Simulation summary

With DFT (PBEsol), we obtain for a free-standing 2D crystal of WMoReS6 (uniaxial strain ε_yy = +2.4%, y in-plane and ⊥ shortest lattice vector) a D(E) averaged from about 0.2 eV below to about 0.2 eV above E_F of 0.454 states/eV per atom, an E_strained − E_unstrained of 4.630 meV/atom and a uniaxial stress as force per unit width (positive for tension) of 2.281 N/m. With r2SCAN meta-GGA, we obtain for LaPd2As2 (I4/mmm, tetragonal) (ε_biax = +3% in the (001) plane) a D(E) averaged from about 0.2 eV below to about 0.2 eV above E_F of 0.312 states/eV per atom, an E_strained − E_unstrained of 12.55 meV/atom and a direction-averaged in-plane stress σ_ip (positive for tension) of 3.301 GPa. With DFT (PBEsol), we obtain for TaMoCo6 (P-6m2) a D(E) averaged from about 0.2 eV below to about 0.2 eV above E_F of 0.981 states/eV per atom. Calculations on CGeSi4 (Imm2, orthorhombic) with r2SCAN meta-GGA (remark: doubtful) yield a D(E) averaged from about 0.2 eV below to about 0.2 eV above E_F of 0.047 states/eV per atom. Calculations on WMoRu6 (P-6m2, hexagonal) (ε_biax = +3% in the (0001) plane) with DFT (PBEsol) yield a D(E) averaged from about 0.2 eV below to about 0.2 eV above E_F of 1.042 states/eV per atom, an E_strained − E_unstrained of 45.09 meV/atom and a direction-averaged in-plane stress σ_ip (positive for tension) of 15.85 GPa. With optB88-vdW, we obtain for hafnium ditelluride (HfTe2) (P63mc, hexagonal) a D(E) averaged from about 0.2 eV below to about 0.2 eV above E_F of 0.190 states/eV per atom, a G_H of 15.72 GPa, a polycrystalline Young's modulus (Hill) of 39.36 GPa, an elastic stiffness coefficient c11 of 76.10 GPa, an elastic stiffness coefficient c12 of 16.51 GPa and an elastic stiffness coefficient c13 of 9.96 GPa. Calculations on AgCu (P3m1, trigonal) with AM05 yield a D(E) averaged from about 0.2 eV below to about 0.2 eV above E_F of 0.291 states/eV per atom and an average Fermi velocity of 11.17 10⁵ m/s. With MS2, we obtain for hcp platinum (P63/mmc, hexagonal) a D(E) averaged from about 0.2 eV below to about 0.2 eV above E_F of 1.663 states/eV per atom, an average Fermi velocity of 4.177 10⁵ m/s and an energy relative to the face-centred cubic (fcc) structure of 63.82 meV/atom.